compound & symmetry & method & result \\
\hline
V₄Si₄O₁₃ & No. 2 & r2SCAN+U & pressure coefficient of the band gap dE_g/dP -4.7 meV/GPa; calculated hydrostatic deformation potential of the gap (dE_g/dlnV) 0.59 eV; calculated logarithmic volume derivative of the minimum direct bandgap 0.31 eV; relative change in magnetic moment per unit volumetric strain, (dM/M)/(dV/V) 0.12; bulk modulus 125 GPa \\
Ag2Mg3F8 & C2/m & DFT (r2SCAN) & hull distance 64 meV per atom; cohesive energy per atom 4.33 eV/atom; density 4.19 g/cm³ \\